crystal  symmetry  system  method  remark  result
bare Mo(110) slab  -  surface Mo atom (bonded to 10 Mo, and to O and C of the adsorbate; level with the adsorbate-free surface's top heavy atom; one of 3 alike) beside intact adsorbed Cr(CO)6, coverage 0.89 per nm²  r2SCAN on r2SCAN+rVV10 geometries  -  ground-state QTAIM charge of Mo 0.33 e; Bader charge on core-ionised Mo, counting the hole's positive charge -0.12 e
amorphous In-Ga-Zn oxide (In:Ga:Zn = 1:3:6)  -  Zn atom (bonded to 4 O; 3.76 Å from the defect) at an O vacancy (charge +2; the missing O was bonded to 1 Ga and 3 Zn; nearest metals Zn at 2.0 Å, Zn at 2.1 Å, Zn at 2.1 Å, Ga at 2.5 Å and Zn at 3.2 Å)  LAK on r2SCAN geometries  such values missed their lab check; a learned potential made the glass  C_Q(⁶⁷Zn) -19.7 MHz
ZB AlN containing 12.5% gallium and 12.5% gadolinium (cation basis)  -  stress-free, one quasi-random Al36Ga6Gd6N48 cell  LDA  not checked against measurements  a-axis lattice constant 4.466 Å
the aqueous cleavage of the Si-Cl bond of Si(SiH3)3-Cl (a cluster model of silicon after a halogen's etch) by HF2⁻  -  2 further explicit waters, etchant at 1 mol/L, associative path  LC-ωPBE-D3(BJ)/SMD//B3LYP-D4  this method missed its lab check; no saddle was found, so a constrained structure stands in for it  relative free energy of TS2 at 25 °C (Si-Cl cleavage, separated reactants taken as zero) -0.3 kJ/mol
a free-standing (100) film of 6 cation layers cut from antipolar orthorhombic (Pbca) Hf0.5Zr0.5O2  -  indexed on a 10.0 × 5.2 × 5.1 Å cell, Hf and Zr in alternate planes, with 2 HF taken up on each face per 27 Å² cell  LDA on r2SCAN+rVV10 geometries  not checked against measurements  surface energy σ (mean of both faces, relative to the crystal and free HF at 0 K) -1.03 J/m2; E − E_ref (ref.: bulk monoclinic P21/c with isolated HF at 0 K) -257.1 meV per cation; relative energy of the parent bulk polymorph, referenced to bulk monoclinic P21/c 26.8 meV per cation
indium zinc oxide (amorphous, 1 In per 5 Zn)  -  O atom (bonded to 1 In and 3 Zn; 2.69 Å from the defect) at an O vacancy (charge +2; the missing O was bonded to 1 In and 3 Zn; nearest metals Zn at 2.4 Å, Zn at 2.5 Å, Zn at 2.7 Å, Zn at 3.1 Å and In at 3.1 Å)  HSE06 on r2SCAN geometries  such values missed their lab check; a learned potential made the glass; includes a lasting rearrangement of the glass  nuclear quadrupole coupling constant C_Q of ¹⁷O -2.21 MHz
trigonal V₂N  P3̄1m, no. 162  gold diffusion via vacancies, on V's site, paired with a vacancy of V  RPBE on r2SCAN geometries  not checked against measurements; the host rearranges differently round the pair and the lone vacancy  impurity–vacancy binding energy (positive if attractive) 1.02 eV
α-cristobalite SiO₂(101) slab bearing 4.9 single silanols (≡Si-OH) per square nanometer of surface  -  band of the Si-O stretch of OH bonded to Si (mixed with the bend of OH bonded to Si; motion of the slab's own bonds; 5 modes per cell) at the reacting site before the step O-SiMe3* + Sn(NMe2)4 → O-Sn(NMe2)3* + SiMe3(NMe2) (earlier: SiMe3(NMe2) binds at O-H and loses NMe2 as HNMe2), 1.6 nm² cell  r2SCAN+rVV10  -  average length of the stretching bonds 1.630 Å; Cartesian IFC between the bonded atoms in the bond direction 26.3 eV/Å²; weight of the assigned motion in the band 54 %
Ni segregated at the fcc Al Σ5 (210)[001] symmetric tilt GB  -  1.12 solute atoms per nm²  RPBE  the same calculation in r2SCAN missed its lab check  minimum segregation energy over all sites, relative to the most stable bulk Al site (negative if bound) -0.85 eV
zinc-blende ZnTe  -  substitutional antimony impurity at the zinc site (SbZn), net spin 0 μB at charge +1 and 1 μB at charge 0  DD-r2SCAN + one-dimensional multiphonon theory with HSE06 coupling  one vibration describes it poorly; from an extrapolated curve; such values missed their lab check badly, and real capture can be far faster  direct MPE electron capture cross section at 300 K (initial charge +1) 5.7e-14 cm²
non-crystalline In–Ga–Zn oxide with [In]:[Ga]:[Zn] = 3:1:1  -  Zn atom (bonded to 4 O at 1.96 to 2.11 Å), defect-free, quenched sample 7  r2SCAN with semicore states  such values missed their lab check; a learned potential made the glass  C_Q(⁶⁷Zn) 23.1 MHz
cubic GaSb  F4̄3m, no. 216  in tension along [210], other stresses relaxed  r2SCAN  -  lateral strain normal to both the tensile axis and [001] at 15% elongation -0.7 %; lateral strain normal to both the tensile axis and [001] at 17.5% elongation -0.7 %; lateral strain normal to both the tensile axis and [001] at 20% elongation -0.5 %; lateral strain normal to both the tensile axis and [001] at 22.5% elongation -0.2 %; lateral strain normal to both the tensile axis and [001] at 25% elongation -0.1 %; lateral strain normal to both the tensile axis and [001] at 27.5% elongation 0.0 %
Hf₀.₅Zr₀.₅O₂ in the tetragonal P42/nmc structure with Pr replacing 6.25% of the cations, charge-balanced by vacancies on 1.56% of the O sites  -  stress-free, one quasi-random Hf15Zr15Pr2O63 cell  PBEsol  the same calculation in r2SCAN+rVV10 missed its lab check; the tetragonal cell is distorted, and is tetragonal only on average  average low-frequency dielectric constant at constant strain 52.8; smallest principal value of εr^S (static) 23.4; intermediate principal static κ at fixed strain 53.3; largest principal static εr at constant strain 81.8
indium zinc oxide (amorphous, 1 In per 2 Zn)  -  O atom (bonded to 2 In and 2 Zn; 3.65 Å from the defect) at interstitial H (charge -1; as H on metal; nearest metals Zn at 1.7 Å, Zn at 1.8 Å, In at 2.9 Å, Zn at 3.0 Å and Zn at 3.2 Å)  r2SCAN  such values missed their lab check; a learned potential made the glass; usually not the lowest form at this charge  nuclear quadrupole coupling constant C_Q of ¹⁷O 1.64 MHz; η (EFG) 0.16
Zr on W's site in amorphous W50Si20N30  -  mean over sites  PBEsol on r2SCAN geometries  not checked against measurements; a learned potential made the glass; some hops end in hardly any well; sites were chosen for an easy hop of the host's atom  barrier to jump into a neighbouring W vacancy 0.73 eV
gaseous GaEtCl2  -  name: dichloro(ethyl)gallium  binary-encounter-Bethe (BEB) theory on Hartree-Fock orbitals with an ωB97M-V threshold  this method missed its lab check  peak total electron-impact ionisation cross-section 14.1 Å²
wurtzite GaN  -  calcium-cadmium pair (CaGa–CdGa), charge +1, spin 3/2, about C1 symmetry, nucleus: Ga with 4 N at 1.91 to 1.94 Å, 5.45 Å from the atom with the most spin  r2SCAN on HSE06 geometries  a state with opposed spins is lower; the ground state is unsure  ⁶⁹Ga quadrupolar coupling constant CQ 8.66 MHz; Voronoi spin population of the atom -0.006 electrons
hexagonal Ru  P6₃/mmc, no. 194  substrate-free layer, 0.68 nm thick, parallel to the (112̄0) plane, 5 atomic layers, with 5 O atoms/nm² adsorbed in an ordered layer on the top face, 300 K, current along [0001]  r2SCAN  not checked against measurements; magnetic here, unlike the bulk, perhaps spuriously; functionals differ widely on its moments  ballistic conductance per unit width G/W 7.13 G₀/nm; ballistic conductance per unit area 0.815 ×10¹⁵ S/m²; ballistic conductance per area normalized to the bulk value 0.485; conductivity relative to bulk at the same constant relaxation time 0.205; percentage of ballistic conductance carried by majority-spin electrons 50 %; ballistic conductance normalised by that of the bare film for the same transport direction 0.735
reaction SiCl(CH₃)₂(N(CH₃)₂)(g) + HCl(g) → SiCl₂(CH₃)(N(CH₃)₂)(g) + CH₄(g)  -  -  transition-state theory with Eckart tunneling on PW6B95-D3(BJ)//ωB97X-D3(BJ)  the same calculation in ωB97M-V missed its lab check on rates  log10 of the high-pressure-limit rate constant (cm³ molecule⁻¹ s⁻¹) at 100 °C -34.3; log10 of the high-pressure-limit rate constant (cm³ molecule⁻¹ s⁻¹) at 200 °C -29.9; log10 of the high-pressure-limit rate constant (cm³ molecule⁻¹ s⁻¹) at 300 °C -27.0; log10 of the high-pressure-limit rate constant (cm³ molecule⁻¹ s⁻¹) at 400 °C -24.9
amorphous In-Ga oxide (In:Ga = 2:1)  -  O atom (neighbours Ga at 1.91 Å (which has 5 O), In at 2.00 Å (5 O), In at 2.11 Å (6 O); 2.51 Å from the defect) at interstitial H (charge -1; as H on metal; nearest metals In at 1.8 Å, In at 1.9 Å, In at 2.9 Å, In at 3.0 Å and Ga at 3.7 Å)  LAK on r2SCAN geometries  such values missed their lab check; a learned potential made the glass; usually not the lowest form at this charge; the sign means little, as η is near 1  nuclear quadrupole coupling constant C_Q of ¹⁷O -4.25 MHz; η (EFG) 0.97
a single P adatom on Cu(110)  -  -  transition-state theory on r2SCAN+rVV10  this method missed its lab check on barriers  single-path hopping rate in the most favorable direction at 25 °C 340000 s⁻¹; single-path hopping rate in the most favorable direction at 100 °C 9e+06 s⁻¹; single-path hopping rate in the most favorable direction at 250 °C 3.8e+08 s⁻¹; single-path hopping rate in the most favorable direction at 400 °C 3e+09 s⁻¹
V_Ge center in the near-interface region of SiO₂-on-Si₀.₇₅Ge₀.₂₅(110) with Si₀.₇₅Ge₀.₂₅ strained in plane to Si  -  6.8 Å into the Si0.75Ge0.25 from interface 1, at a site bonded to 1 Ge + 3 Si  HSE06  one site in one model; one charge is only metastable; a nearby site is lower; a lower state of another sort isn't counted; not converged with the cell's size; this method missed its lab check  vertical charge transition level above the Si₀.₇₅Ge₀.₂₅ VBM (charge +1 → 0) 0.06 eV; reorganisation energy released in charge state 0 after vertical charge transition from +1 0.36 eV; mass-weighted structural difference between the equilibrium geometries in charge states +1 and 0 9.8 amu^½ Å
non-crystalline In–Ga–Zn oxide with [In]:[Ga]:[Zn] = 1:3:2  -  Zn atom (with a share of the trapped electrons; neighbours O at 1.97, 2.04 and 2.13 Å; nearest metal In at 2.57 Å; 2.4 Å from the defect) at interstitial H (charge -1; as a hydroxyl; nearest metals Zn at 2.4 Å, Zn at 2.4 Å, Zn at 2.4 Å, Ga at 2.6 Å and In at 2.7 Å)  LAK on r2SCAN geometries  such values missed their lab check; a learned potential made the glass; metals trap two of the electrons, and in HSE06 such forms are almost never as stable as charge +1; includes a lasting rearrangement of the glass  C_Q(⁶⁷Zn) 16.4 MHz; η (EFG) 0.88
TS for the homogeneous vapor-phase exchange of ligands that converts InCl₃ and SiH(CH₃)₃ into InHCl₂ and SiCl(CH₃)₃  -  singlet path  ωB97X-D3(BJ)  -  unsigned imaginary frequency νi 218 1/cm; d(In–Si) of the additional bond between the reactants 3.15 Å; In–Si Mayer BO (additional inter-reactant bond) 0.16; net Hirshfeld charge on the first reactant moiety -0.17 e
octafluorocyclobutane adsorbed on Ge(100)-(2×1), with one OH and one H on each dimer, and every OH on the same side of the row  -  coverage 0.78 per nm², intact  r2SCAN+rVV10  not checked against measurements  energy of adsorption, negative when adsorption is favorable -0.46 eV
the fourth transition state in the aqueous cleavage of the Si-N bond of Si(NHSiH3)2F-NHSiH3 (a cluster model of silicon nitride) by HF with H3PO4  -  3 further explicit waters, etchant at 1 mol/L, its parts already together, associative path; at this point: 2 H transfers  ωB97M-V/SMD//B3LYP-D4  -  Wiberg bond index (WBI) for the Si-N bond to the departing group 0.60; net atomic charge of the leaving N from IAO population analysis -1.12 e
gaseous W(N(CH3)2)(CH3)5  -  -  ωB97X-V  -  μ 3.01 D
dissociation of adsorbed SiH₃N(CH₃)₂ into SiH₂N(CH₃)₂* and H* on Si-terminated NiSi₂(111) bearing 5.2 CH₂CHCH₂ per nm²  -  1.15 nm² cell  harmonic transition-state theory on optB88-vdW//rev-vdW-DF2  the same calculation in rev-vdW-DF2 missed its lab check on clean surfaces' barriers; the surface itself rearranges; the layer has a lower arrangement that the search missed; the search may have missed a lower arrangement of the layer; the barrier may be too low, as DFT didn't follow the whole path; may be too fast, as any rise to the separated fragments isn't counted  log10 k_fwd (s⁻¹) at 200 °C -9.6; log10 k_fwd (s⁻¹) at 300 °C -5.9; log10 k_fwd (s⁻¹) at 400 °C -3.2
rutile SnO2  P42/mnm  Ir on Sn's site, net spin 2 μB at charge +1 and 1 μB at charge 0  r2SCAN  this method missed its lab check  (+/0) level relative to the valence band maximum 1.13 eV; (+/0) level's depth below the conduction band minimum 0.65 eV
MoF5 adsorbed on Si-terminated Mo3Si(110) precovered with 5.9 CH3 per nm²  -  1.35 nm² cell  RPBE//rev-vdW-DF2  the same calculation in rev-vdW-DF2 missed its lab check on clean surfaces; the layer rearranges into a higher form than its reference, and a lower one may exist; an adsorbed state may be short-lived  change in adsorption energy relative to the clean surface (positive = weaker binding) 1.85 eV
aqueous-phase scission of the silicon–germanium bond in SiF₃-Ge(GeH₃)₃ (a molecular model for SiGe) by the F⁻ ion  -  3 further explicit waters, etchant at 1 mol/L, associative path  PBE0-D3(BJ)/SMD//B3LYP-D4  this method missed its lab check; the change with temperature is unreliable; rough, as its top isn't a saddle; ωB97M-V's barriers for Ge and SiGe are far above those from measured etch rates  log10 of the Eyring rate constant per bond (s⁻¹) at 80 °C and 1 M etchant 5.9
Ca-Ti co-doped h-BN-like GaN (16.7% Ca, 16.7% Ti of cation sites), constrained to be planar  -  clamped to the wurtzite phase's (0001) plane at 0% biaxial strain, one quasi-random Ga32Ca8Ti8N48 cell  HSE06 on r2SCAN+rVV10 geometries  not checked against measurements  ΔE vs. wurtzite film 394.0 meV per formula unit